Calculations on an O atom (bonded to 3 In; 3.62 Å from the defect) at interstitial H (charge -1; as H on metal; nearest metals In at 1.9 Å, In at 2.0 Å, In at 2.9 Å, In at 3.3 Å and In at 3.4 Å) in amorphous In2O3 with r²SCAN (remark: not checked against measurements; a learned potential made the glass; the structure isn't a minimum in HSE06; usually not the lowest form at this charge; without the cell's charged background, about 0.2 eV higher per unit of positive charge; with the core hole its sign may differ) yield an initial-state O 1s core-level binding energy shift relative to the O average in the defect-free film of -0.07 eV and a defect-induced initial-state shift in the O 1s binding energy of the same atom of -0.11 eV.

Calculations on an O atom (bonded to 2 In and 2 Ga; to 2 In and 1 Ga without the defect; 3.86 Å from the defect) at an O vacancy holding two H (charge +2; as one H on metal and a hydroxyl; the missing O was bonded to 3 Ga; nearest metals Ga at 1.9 Å, Ga at 2.0 Å, Ga at 2.4 Å, In at 3.3 Å and Ga at 3.3 Å) in amorphous InGaO_x (In/Ga = 1/1) with r²SCAN (remark: not checked against measurements; a learned potential made the glass; without the cell's charged background, about 0.2 eV higher per unit of positive charge; with the core hole its sign may differ) yield an initial-state O 1s core-level binding energy shift relative to the O average in the defect-free film of -0.16 eV and a defect-induced initial-state shift in the O 1s binding energy of the same atom of 0.34 eV.

Calculations on an O atom (bonded to 2 In and 1 Zn; to 3 In and 1 Zn without the defect; 2.56 Å from the defect) at interstitial H (charge +1; as a hydroxyl; nearest metals Zn at 2.6 Å, In at 2.7 Å, In at 3.0 Å, In at 3.0 Å and In at 3.0 Å) in amorphous In-Ga-Zn oxide (In:Ga:Zn = 2:1:1) with r²SCAN (remark: not checked against measurements; a learned potential made the glass; includes a lasting rearrangement of the glass; without the cell's charged background, about 0.2 eV higher per unit of positive charge; with the core hole its sign may differ) yield an initial-state O 1s core-level binding energy shift relative to the O average in the defect-free film of -0.07 eV and a defect-induced initial-state shift in the O 1s binding energy of the same atom of -0.35 eV.

Calculations on an O atom (bonded to 1 In and 2 Ga; 2.95 Å from the defect) at an O vacancy holding one H (charge +1; as H on metal; the missing O was bonded to 4 In; nearest metals In at 2.2 Å, In at 2.2 Å, In at 2.5 Å, In at 2.6 Å and Ga at 3.6 Å) in amorphous InGaO_x (In/Ga = 2/1) with r²SCAN (remark: not checked against measurements; a learned potential made the glass; without the cell's charged background, about 0.2 eV higher per unit of positive charge; with the core hole its sign may differ) yield an initial-state O 1s core-level binding energy shift relative to the O average in the defect-free film of 0.42 eV and a defect-induced initial-state shift in the O 1s binding energy of the same atom of 0.29 eV.

With r²SCAN, we obtain for an O atom (bonded to 1 In and 3 Ga; to 1 In and 2 Ga without the defect; 3.89 Å from the defect) at an O vacancy (charge 0; the missing O was bonded to 2 In and 1 Zn; nearest metals Zn at 1.3 Å, In at 2.1 Å, In at 2.2 Å, Ga at 2.9 Å and Ga at 3.0 Å) in amorphous mixed oxide of indium, gallium and zinc in the atomic proportions 2:1:3 (remark: not checked against measurements; a learned potential made the glass; with the core hole its sign may differ) an initial-state O 1s core-level binding energy shift relative to the O average in the defect-free film of 0.70 eV and a defect-induced initial-state shift in the O 1s binding energy of the same atom of 0.23 eV.

With r²SCAN, we obtain for an O atom (bonded to 1 Ga and 3 Zn; 3.15 Å from the defect) at interstitial H (charge -1; as H on metal; nearest metals Zn at 1.7 Å, Zn at 1.9 Å, Zn at 2.0 Å, Zn at 3.1 Å and Zn at 3.4 Å) in amorphous mixed oxide of indium, gallium and zinc in the atomic proportions 1:3:6 (remark: not checked against measurements; a learned potential made the glass; usually not the lowest form at this charge; includes a lasting rearrangement of the glass; without the cell's charged background, about 0.2 eV higher per unit of positive charge; with the core hole its sign may differ) an initial-state O 1s core-level binding energy shift relative to the O average in the defect-free film of 0.09 eV and a defect-induced initial-state shift in the O 1s binding energy of the same atom of 0.02 eV.

With r²SCAN, we obtain for an O atom (bonded to 1 In, 1 Ga and 1 Zn; 3.99 Å from the defect) at an O vacancy with one H 4.1 Å away (charge -1; as H on metal; the missing O was bonded to 2 Ga and 1 Zn; the metals nearest to the vacant site are In at 2.0 Å, In at 2.1 Å, In at 2.4 Å, Ga at 2.8 Å and Ga at 3.5 Å) in amorphous InGaZnO4 (remark: not checked against measurements; a learned potential made the glass; it may ionize in a larger cell; metals trap two of the electrons, and in HSE06 such forms are almost never as stable as charge +1; without the cell's charged background, about 0.2 eV higher per unit of positive charge; with the core hole its sign may differ) an initial-state O 1s core-level binding energy shift relative to the O average in the defect-free film of -0.33 eV and a defect-induced initial-state shift in the O 1s binding energy of the same atom of -0.10 eV.

Calculations on an O atom (bonded to 4 Ga; 3.76 Å from the defect) at interstitial H (charge +1; as a hydroxyl; nearest metals Ga at 2.4 Å, Ga at 2.4 Å, Ga at 2.6 Å, Ga at 2.7 Å and Ga at 3.4 Å) in amorphous Ga2O3 with r²SCAN (remark: not checked against measurements; a learned potential made the glass; without the cell's charged background, about 0.2 eV higher per unit of positive charge; with the core hole its sign may differ) yield an initial-state O 1s core-level binding energy shift relative to the O average in the defect-free film of 0.04 eV and a defect-induced initial-state shift in the O 1s binding energy of the same atom of 0.25 eV.